Computed values

We ran PBEsol on the band of the bend of CH bonded to two C and two Mo (mixed with the C-C stretch of CH bonded to two C and Mo; the highest in wavenumber of 7 such; one mode per cell) at the reacting site before the step C5H5* + H* → CpH (earlier: CpH dissociates at a bond to H) on bare Mo(110) (1.1 nm² cell) (remark: not checked against measurements) and found that its infrared intensity per cell for polarization perpendicular to the surface is 0.0 km/mol.

When a pair made of S on the O site and S on the O site in β-Ga2O3 (C2/m, monoclinic) (charge +1, spin 1/2, on the O site with 3 Ga at a mean 1.91 Å and the O site with 3 Ga at a mean 1.91 Å, about Ci symmetry, nucleus: Ga with 3 O at 1.81 to 1.83 Å and 1 S at 2.22 Å, 2.22 Å from the atom with the most spin, mean of 2 alike) is calculated with HSE06 (remark: this charge is never the stable one), the e²qQ/h for ⁶⁹Ga is 25.1 MHz, the asymmetry parameter η is 0.66, the Voronoi atomic spin population ρ is -0.002 electrons, the local s-channel spin population (PAW-sphere projection) is -0.002 electrons and the site-projected net spin of p character (PAW sphere) is -0.003 electrons.

When the aqueous reaction H2O2 + Si(OH)3(Si(OH)3) → H2O + Si(OH)3(OSi(OH)3) (undissociated molecules at 1 mol/L in pure water, no explicit solvent) is calculated with ωB97M-V/SMD//B3LYP-D4 (remark: checked against only a few measurements), the Gibbs free energy change for the reaction at 25 °C is -589.3 kJ/mol and the reaction energy (electronic, no ZPE or thermal corrections) is -610.1 kJ/mol.

We ran r²SCAN+rVV10 on rev-vdW-DF2 geometries on an ordered monolayer of the thiol C8H18S (R-SH → RS* + H*, R = octyl, H* on a surface anion) on bare tetragonal SrTiO3(001), TiO2-ended (4.95 molecules per nm², 3 per cell) (remark: this kind of calculation missed its lab check; such changes were mostly too negative; protons moved, so the layer isn't quite the equation's product) and found that its vacuum level shift ΔE_vac on coating, excluding band bending is -0.15 eV.

We ran rev-vdW-DF2 on an ordered monolayer of the phosphonic acid C12H24F3O3P (R-PO(OH)2 → RPO3H* + ½ H2, R = 12,12,12-trifluorododecyl) on bare Al(111) (4.15 molecules per nm², 2 per cell) (remark: this kind of calculation missed its lab check; such tilts were far too large) and found that its tail tilt ⟨θ⟩ from the surface normal is 41.5 deg.

When P substituted at the Cu position in non-crystalline Cu50Ta50 (mean over sites) is calculated with r2SCAN (remark: this method missed its lab check; a learned potential made the glass; only 1 site gave a value; sites were chosen for an easy hop of the host's atom), the relative activation energy for vacancy hopping vs Cu (barrier difference less binding) is 0.39 eV.

We ran HSE06 on r²SCAN+rVV10 geometries on lithium- and boron-codoped wurtzite ZnO, with 8.33% and 8.33% of cation sites occupied, respectively (stress-free, one quasi-random Zn40Li4B4O48 cell, uniform polarization reversal through the layered hexagonal structure) (remark: not checked against measurements) and found that its ferroelectric switching barrier is 170.7 meV per formula unit.

When Si on Hf's site next to a vacancy of O in HfSiO4 (I41/amd) (in its lowest form at each charge) is calculated with HSE06 (remark: the supercell may bias an open shell's anisotropy; it may have changed its form; not checked against measurements), the E_form(ε_biax = -2%) − E_form(ε_biax = 0), (001) plane, q = -1, E_F = E_V is -291 meV and the E_form(ε_biax = +2%) − E_form(ε_biax = 0), (001) plane, q = -1, E_F = E_V is -218 meV.

When AbA/BcB/AbA/CaC/AbA-stacked 5-layer MoSe2 (sites lettered from the bottom, anions in capitals) is calculated with LDA (remark: not checked against measurements; the LDA lacks long-range dispersion), the layer-layer binding energy per vdW interface is 12.86 meV Å⁻².

We ran harmonic transition-state theory on optB88-vdW//rev-vdW-DF2 on the reaction Al(CH3)2Cl* → Al(CH3)2* + Cl* on Al/Ni-terminated NiAl(110) precovered with 3.2 PF3 per nm² (0.94 nm² cell) (remark: the same calculation in rev-vdW-DF2 missed its lab check on clean surfaces' barriers; no saddle was found on the path; may be too fast, as any rise to the separated fragments isn't counted) and found that its decadic logarithm of the reactive sticking coefficient at 300 °C in the absence of blocking by the layer is -0.1.

When Pd on the Zr site in monoclinic ZrO2 (P2_1/c, monoclinic) (charge -3, spin 1/2, about C1 symmetry, nucleus: O with 4 Zr at 2.10 to 2.31 Å, 4.59 Å from the atom with the most spin) is calculated with r²SCAN on HSE06 geometries (remark: in a test radical the isotropic part was over 25% off the all-electron value), the isotropic ¹⁷O HFCC is -3.70 MHz and the A_dip(¹⁷O) (A∥ = A_iso + 2A_dip) is -0.98 MHz.

When the reaction FeCl2* + F* + HCl(g) → FeCl3* + HF(g) at a top Fe atom (originally bonded to 5 F) on fivefold site of FeF3(01-12) (1.33 nm² cell) is calculated with RPBE//r²SCAN+rVV10 (remark: not checked against measurements; a state may be metastable), the reaction energy of the ligand uptake step is 0.08 eV.